DFT results

- calcium copper oxide (CaCu$_{2}$O$_{4}$) [I4$_{1}$/a], for T = 300 K: r²SCAN a-axis lattice thermal conductivity 15 W/mK, κ$_{lat}$ (b axis) 15 W/mK, lattice thermal conductivity along the c axis 20 W/mK
- lanthanum pentaphosphide (LaP$_{5}$) [P2$_{1}$/m], for T = 300 K: r²SCAN κ$_{L}$ 2.5 W/mK, lattice thermal conductivity κ$_{l}$ in the absence of isotopic disorder 2.5 W/mK, phonon thermal conductivity for a grain size of 100 nm 1.9 W/mK, lattice contribution to the thermal diffusivity 1.5 mm²/s, isochoric heat capacity per unit volume 1.63 MJ/(m³ K), heat-capacity-weighted phonon–phonon linewidth in per cent of frequency 1.6
- silver manganese aluminum sulfide (Ag$_{2}$Mn$_{2}$AlS$_{6}$) [C2/m], for T = 300 K: r²SCAN (remark: metallic, and in good metals electrons carry most of the heat; the lattice part leaves out scattering by electrons, so may be too high) a-axis lattice thermal conductivity 1.4 W/mK, κ$_{lat}$ (b axis) 1.6 W/mK, lattice thermal conductivity along the c axis 0.64 W/mK
- CaCrO(PO4) [C2/c], at 300 K: r2SCAN+U a-axis lattice thermal conductivity 3.7 W/mK, κ$_{lat}$ (b axis) 3.9 W/mK, lattice thermal conductivity along the c axis 3.6 W/mK
- strontium ruthenium oxide (Sr$_{3}$RuO$_{6}$) [R$\bar{3}$], for T = 300 K: r²SCAN a-axis lattice thermal conductivity 5.3 W/mK, κ$_{lat}$ (b axis) 5.3 W/mK, lattice thermal conductivity along the c axis 3.9 W/mK
- potassium vanadium selenide (KV$_{5}$Se$_{8}$) [Cm], for T = 300 K: r²SCAN a-axis lattice thermal conductivity 1.2 W/mK, κ$_{lat}$ (b axis) 2.8 W/mK, lattice thermal conductivity along the c axis 1.1 W/mK
- rhodium(III) oxide(II), for T = 300 K: r²SCAN κ$_{L}$ 49 W/mK, lattice thermal conductivity κ$_{l}$ in the absence of isotopic disorder 49 W/mK, phonon thermal conductivity for a grain size of 100 nm 22 W/mK, lattice contribution to the thermal diffusivity 17 mm²/s, isochoric heat capacity per unit volume 2.92 MJ/(m³ K), heat-capacity-weighted phonon–phonon linewidth in per cent of frequency 0.39
- SrDy2S4 [Pnma], at 300 K: r²SCAN κ$_{L}$ 2.3 W/mK, lattice thermal conductivity κ$_{l}$ in the absence of isotopic disorder 2.3 W/mK, phonon thermal conductivity for a grain size of 100 nm 1.6 W/mK, lattice contribution to the thermal diffusivity 1.4 mm²/s, isochoric heat capacity per unit volume 1.58 MJ/(m³ K), heat-capacity-weighted phonon–phonon linewidth in per cent of frequency 2.2